Computed values

## H2O adsorbed on fluorinated monoclinic ZrO2(001) with 7.5 bridging F per nm², coverage 0.93 per nm², intact
r2SCAN+rVV10 results
min. d(O–Zr), adsorbate O to surface Zr: 2.30 Å
shortest H···O hydrogen-bond distance in O-H···O, adsorbate as donor: 1.95 Å
maximum change in O–H bond length upon adsorption: 0.022 Å